α-cristobalite SiO2(101) with 4.9 single silanols per nm², band of the torsion of CH3 bonded to C (one mode per cell) at the reacting site after the step O-HfCl3* + tBuOH → O-HfCl2(OtBu)* + HCl (earlier: HfCl4 binds at O-H and loses Cl as HCl), 1.6 nm² cell / r²SCAN+rVV10 (remark: not checked against measurements; the product may have lower forms) / infrared intensity per cell for polarization perpendicular to the surface 0.0 km/mol